First-principles data

When gaseous Bi(SH)2 (name: bis(sulfanyl)bismuth) is calculated with binary-encounter-Bethe (BEB) theory on Hartree-Fock orbitals with an ωB97M-V threshold (remark: this method missed its lab check), the maximum total electron ionization cross section σ$_{max}$ is 13.1 Å².
We ran binary-encounter-Bethe (BEB) theory on G0W0 levels//ωB97X-D3(BJ) on gaseous Mo(vtms)(CO)5 (name: pentacarbonyl(vinyltrimethylsilane)molybdenum) (remark: not checked against measurements) and found that its maximum total electron ionization cross section σ$_{max}$ is 39.5 Å² and its electron energy at the ionization cross section maximum is 78 eV.
We ran binary-encounter-Bethe (BEB) theory on G0W0 levels//ωB97X-D3(BJ) on gaseous HfCl(OMe)2 (name: chlorodimethoxohafnium) (remark: not checked against measurements) and found that its maximum total electron ionization cross section σ$_{max}$ is 18.0 Å² and its electron energy at the ionization cross section maximum is 74 eV.
When gaseous LaCp2(SiH3) (name: bis(cyclopentadienyl)(silyl)lanthanum) is calculated with binary-encounter-Bethe (BEB) theory on G0W0 levels//ωB97X-D3(BJ) (remark: not checked against measurements), the maximum total electron ionization cross section σ$_{max}$ is 36.1 Å² and the electron energy at the ionization cross section maximum is 65 eV.
We ran binary-encounter-Bethe (BEB) theory on Hartree-Fock orbitals with an ωB97M-V threshold on gaseous BPhCl2 (name: dichloro(phenyl)borane) (remark: this method missed its lab check) and found that its maximum total electron ionization cross section σ$_{max}$ is 19.5 Å².
We ran binary-encounter-Bethe (BEB) theory on Hartree-Fock orbitals with an ωB97M-V threshold on gaseous CoCp(py) (name: (cyclopentadienyl)(pyridine)cobalt) (remark: not checked against measurements) and found that its maximum total electron ionization cross section σ$_{max}$ is 26.4 Å² and its electron energy at the ionization cross section maximum is 82 eV.
When gaseous Mo(EtCp)2 (name: bis(ethylcyclopentadienyl)molybdenum) is calculated with binary-encounter-Bethe (BEB) theory on G0W0 levels//ωB97X-D3(BJ) (remark: not checked against measurements), the maximum total electron ionization cross section σ$_{max}$ is 44.4 Å² and the electron energy at the ionization cross section maximum is 68 eV.
We ran binary-encounter-Bethe (BEB) theory on G0W0 levels//ωB97X-D3(BJ) on gaseous AsEt (name: ethylarsenic) (remark: this method missed its lab check) and found that its maximum total electron ionization cross section σ$_{max}$ is 10.5 Å².